| formula | space group | functional | formation energy per atom [eV/atom] |
|---|---|---|---|
| LiVO2F | Cc | r2SCAN+rVV10 | -2.79 |
| MnCrSe2 | C2/m, monoclinic | r²SCAN | -0.78 |
| RbKBiAs | P212121, orthorhombic | r2SCAN+rVV10 | -0.52 |
| CsScTe2 | I-42d, tetragonal | r²SCAN | -1.35 |
| CaGa2N2 | R-3m, rhombohedral | r²SCAN | -0.76 |
| ThNiAl2 | Cmcm | r²SCAN | -0.57 |
| NaH2P3O6F6 | Cmc21, orthorhombic | r2SCAN+rVV10 | -2.38 |
| AcThO2N | P3m1, trigonal | r²SCAN | -3.02 |
| YNbN2I2 | C2/m, monoclinic | r2SCAN+D4 | -1.43 |
| LuThPd2 | Amm2, orthorhombic | GGA-PBEsol | -0.83 |
| K2TaNbSe6 | Cm, monoclinic | r²SCAN | -1.11 |
| BaLaNiTcO6 | P1 | r2SCAN+U | -2.50 |